DFT results

- low-density non-crystalline InGaZnO₄ (mass density 5.53 g/cm³), In atom (neighbours O at 2.14, 2.14, 2.17, 2.25, 2.28 and 2.47 Å; nearest metal Zn at 3.02 Å; 5.07 Å from the defect) at an O vacancy (charge +1; the missing O was bonded to 1 In and 2 Ga; nearest metals Ga at 1.7 Å, In at 2.2 Å, Ga at 2.5 Å, Zn at 3.0 Å and Ga at 3.5 Å): LAK on r2SCAN geometries (remark: not checked against measurements; a learned potential made the glass; it may ionize in a larger cell; the isotropic part lacks core polarization; this form is never the stable one in HSE06) Fermi contact term for ¹¹⁵In 42.3 MHz, ¹¹⁵In A-tensor principal value (smallest by absolute value) 41.0 MHz, A_mid(¹¹⁵In) (hyperfine principal value of intermediate magnitude) 41.2 MHz, principal ¹¹⁵In hyperfine coupling constant of greatest magnitude 44.6 MHz
- amorphous multicomponent oxide with In, Ga and Zn cations in a mole ratio of 4:2:3, In atom (neighbours O at 2.06, 2.07, 2.23 and 2.26 Å; nearest metal In at 2.89 Å; 2.14 Å from the defect) with the most spin in its sphere at an O vacancy (charge +1; the missing O was bonded to 3 In; nearest metals In at 2.1 Å, In at 2.1 Å, In at 2.5 Å, Zn at 2.9 Å and In at 3.3 Å): HSE06 on r2SCAN geometries (remark: not checked against measurements; a learned potential made the glass; it may ionize in a larger cell; this method's Ga and In couplings were 30 to 70% too small in two measured radicals; the isotropic part lacks core polarization; this form is never the stable one in HSE06) Fermi contact term for ¹¹⁵In 2040 MHz, ¹¹⁵In A-tensor principal value (smallest by absolute value) 1999 MHz, A_mid(¹¹⁵In) (hyperfine principal value of intermediate magnitude) 2004 MHz, principal ¹¹⁵In hyperfine coupling constant of greatest magnitude 2119 MHz
- indium gallium oxide (amorphous, 1 In per 2 Ga), In atom (neighbours O at 2.08, 2.10, 2.13 and 2.20 Å; nearest metal Ga at 3.16 Å; 2.15 Å from the defect) at an O vacancy (charge +1; the missing O was bonded to 1 In and 2 Ga; nearest metals Ga at 1.7 Å, In at 2.1 Å, Ga at 2.5 Å, In at 3.1 Å and Ga at 3.6 Å): LAK on r2SCAN geometries (remark: not checked against measurements; a learned potential made the glass; the isotropic part lacks core polarization; this form is never the stable one in HSE06) Fermi contact term for ¹¹⁵In 1285 MHz, ¹¹⁵In A-tensor principal value (smallest by absolute value) 1230 MHz, A_mid(¹¹⁵In) (hyperfine principal value of intermediate magnitude) 1231 MHz, principal ¹¹⁵In hyperfine coupling constant of greatest magnitude 1394 MHz
- amorphous In-Ga-Zn oxide (In:Ga:Zn = 4:1:1), In atom (neighbours O at 2.06, 2.10, 2.10, 2.14 and 2.29 Å; nearest metal Ga at 3.06 Å; 5.05 Å from the defect) at an O vacancy (charge +1; the missing O was bonded to 4 In; nearest metals In at 2.2 Å, In at 2.3 Å, In at 2.5 Å, In at 2.7 Å and Ga at 3.3 Å): LAK on r2SCAN geometries (remark: not checked against measurements; a learned potential made the glass; it may ionize in a larger cell; the isotropic part lacks core polarization; this form is never the stable one in HSE06) Fermi contact term for ¹¹⁵In 161 MHz, ¹¹⁵In A-tensor principal value (smallest by absolute value) 157 MHz, A_mid(¹¹⁵In) (hyperfine principal value of intermediate magnitude) 157 MHz, principal ¹¹⁵In hyperfine coupling constant of greatest magnitude 169 MHz
- amorphous multicomponent oxide with In, Ga and Zn cations in a mole ratio of 1:3:2, In atom (neighbours O at 1.98, 2.07, 2.11 and 2.11 Å; nearest metal Zn at 3.07 Å; 2.64 Å from the defect) at an O vacancy (charge +1; the missing O was bonded to 1 In, 1 Ga and 2 Zn; nearest metals Ga at 1.6 Å, Zn at 1.8 Å, In at 2.6 Å, Zn at 2.8 Å and Ga at 3.4 Å): LAK on r2SCAN geometries (remark: not checked against measurements; a learned potential made the glass; the isotropic part lacks core polarization; this form is never the stable one in HSE06) Fermi contact term for ¹¹⁵In -44.3 MHz, ¹¹⁵In A-tensor principal value (smallest by absolute value) -42.8 MHz, A_mid(¹¹⁵In) (hyperfine principal value of intermediate magnitude) -44.8 MHz, principal ¹¹⁵In hyperfine coupling constant of greatest magnitude -45.5 MHz
- amorphous multicomponent oxide with In, Ga and Zn cations in a mole ratio of 1:1:2, In atom (neighbours O at 2.05, 2.09, 2.13, 2.17 and 2.21 Å; nearest metal Zn at 3.03 Å; 4.07 Å from the defect) at an O vacancy (charge +1; the missing O was bonded to 3 In and 1 Zn; nearest metals Zn at 1.9 Å, In at 2.1 Å, In at 2.4 Å, In at 2.7 Å and Zn at 3.6 Å): LAK on r2SCAN geometries (remark: not checked against measurements; a learned potential made the glass; it may ionize in a larger cell; the isotropic part lacks core polarization; this form is never the stable one in HSE06) Fermi contact term for ¹¹⁵In 222 MHz, ¹¹⁵In A-tensor principal value (smallest by absolute value) 218 MHz, A_mid(¹¹⁵In) (hyperfine principal value of intermediate magnitude) 218 MHz, principal ¹¹⁵In hyperfine coupling constant of greatest magnitude 229 MHz
- amorphous multicomponent oxide with In, Ga and Zn cations in a mole ratio of 1:2:1, In atom (neighbours O at 2.09, 2.11, 2.16, 2.18 and 2.27 Å; nearest metal Ga at 2.97 Å; 3.97 Å from the defect) at an O vacancy holding one H (charge 0; as H on metal; the missing O was bonded to 1 In, 1 Ga and 1 Zn; nearest metals In at 2.0 Å, Zn at 2.1 Å, Ga at 2.5 Å, Ga at 3.2 Å and Zn at 3.5 Å): r2SCAN meta-GGA (remark: not checked against measurements; a learned potential made the glass; this method's Ga and In couplings were 30 to 70% too small in two measured radicals; the isotropic part lacks core polarization; this form is never the stable one in HSE06) Fermi contact term for ¹¹⁵In -43.3 MHz, ¹¹⁵In A-tensor principal value (smallest by absolute value) -41.4 MHz, A_mid(¹¹⁵In) (hyperfine principal value of intermediate magnitude) -42.5 MHz, principal ¹¹⁵In hyperfine coupling constant of greatest magnitude -46.0 MHz
- amorphous In-Ga-Zn oxide (In:Ga:Zn = 5:1:3), In atom (neighbours O at 2.09, 2.11, 2.12, 2.13 and 2.32 Å; nearest metal Zn at 2.97 Å; 2.2 Å from the defect) at an O vacancy (charge +1; the missing O was bonded to 2 In, 1 Ga and 1 Zn; nearest metals Ga at 2.1 Å, In at 2.2 Å, In at 2.5 Å, Zn at 2.5 Å and In at 3.5 Å): r2SCAN meta-GGA (remark: not checked against measurements; a learned potential made the glass; the structure isn't a minimum in HSE06; it may ionize in a larger cell; this method's Ga and In couplings were 30 to 70% too small in two measured radicals; the isotropic part lacks core polarization; this form is never the stable one in HSE06) Fermi contact term for ¹¹⁵In 373 MHz, ¹¹⁵In A-tensor principal value (smallest by absolute value) 353 MHz, A_mid(¹¹⁵In) (hyperfine principal value of intermediate magnitude) 356 MHz, principal ¹¹⁵In hyperfine coupling constant of greatest magnitude 411 MHz